DFT results

- Au2Sc2SeS3 (Cm): PBEsol (remark: without LO-TO splitting) highest optical phonon frequency at Γ 354 cm⁻¹